- ICl3 [P-1], at 1.5 GPa: HSE06+D3 calculated lowest direct band-gap energy E_dir 2.775 eV, hole eff. mass (directional harmonic avg.) 1.904 m0
- RuPd3Ge2Si2 [P4mm]: DFT-PBEsol electronic density of states near the Fermi level (within about 0.2 eV) 0.255 states/eV per atom, spin polarisation of the electronic states near the Fermi level 20.81 %, maximum site-projected spin moment 0.450 μ_B